Simulation summary

LDA predicts that Au$_{3}$W (Pmmn) (remark: doubtful: it includes the strain energy of another functional's geometry) has a formation energy from the elements of 0.4 eV atom⁻¹. PBEsol predicts that AlMn$_{5}$Ti$_{6}$ (Immm) has a formation energy from the elements of -0.3 eV atom⁻¹. r2SCAN predicts that NiPdSrSi$_{5}$ (Imm2) has a theoretical density of 4.932 g/cm3, a mean nearest-neighbor separation of 2.412 Å, a cell parameter a of 4.288 Å, a b of 6.535 Å, a lattice parameter c of 9.447 Å and a mean first-shell distance at the Si site of 2.615 Å. PBEsol predicts that CrCaF$_{6}$ (Fm$\bar{3}$m) (lattice parameters set to CaTiF$_{6}$ values) has a calculated band gap of 0.0 eV. r²SCAN+rVV10 gives MoNbTa$_{2}$Se$_{8}$ (Pmm2) a theoretical density of 7.425 g/cm3, a mean nearest-neighbor separation of 2.571 Å, a cell parameter a of 3.423 Å, a b of 12.99 Å, a lattice parameter c of 5.949 Å and a mean distance between the molybdenum site and the 6 closest atoms of 2.558 Å. PET-OMat-S (machine-learned potential) predicts that NiAu$_{6}$Ta (P4/mmm) has a C44 of 28.99 GPa, a highest zone-center phonon frequency of the computed cell of 154.7 1/cm, a VRH Poisson's ratio of 0.456, a speed of sound (longitudinal, polycrystalline) of 3.101 km/s, a v$_{t}$ (polycrystal) of 0.878 km/s and a Debye temperature from elastic constants of 115.7 K. HSE06+D3 predicts that In4Ga2Te3Se3 (P3m1) has a calculated E$_{g}$ (direct) of 1.014 eV. CAM-B3LYP gives Pt$_{2}$ZrS$_{6}$ (C2/m) (uniaxial strain ∥ [010]: -1.5%, transverse dimensions constant) a calculated band gap of 4.7 eV. PBEsol predicts that MoW$_{5}$N$_{6}$ (P3m1) (under biaxial strain of -1% in the (0001) plane) has an average DOS within approximately ±0.4 eV of the Fermi level of 0.648 states/eV per atom, an energy difference ΔE with respect to the unstrained lattice of 3.374 meV atom⁻¹ and a mean in-plane stress σ$_{∥}$ (positive = tensile) of -4.775 GPa. r²SCAN+D3(BJ) gives ReMo$_{2}$S$_{4}$Se$_{2}$ (Cm) (under 2 GPa pressure) a cell parameter a of 12.29 Å, a b of 3.199 Å, a lattice parameter c of 9.536 Å, a theoretical density of 6.817 g/cm3, a mean nearest-neighbor separation of 2.409 Å and a shortest Mo nearest-neighbour distance of 2.374 Å. vdW-DF-C09 gives Sn$_{2}$CaBa$_{3}$O$_{9}$ (P$\bar{3}$m1) an average DOS within approximately ±0.4 eV of the Fermi level of 0.814 states/eV per atom. HSE06 gives rhombohedral Al$_{4}$C$_{3}$ a calculated band gap of 2.2 eV. Measurements on Al4C3 (R-3m) find a band gap of 3.0 eV (approximate value).